Computed values

formula  space group  case  method  remark  0 K emission peak width (FWHM) for capture of a CBM electron by the +2 charge state [eV]  luminescence band width at 0 K for capture of a hole by the defect with charge +1 [eV]
rutile tin dioxide  P4_2/mnm  rhenium dopant on a tin site, total spin moment of 1 μB in the +2 charge state and 2 μB in the +1 charge state  DD-r2SCAN  such values missed their lab check  0.52  0.54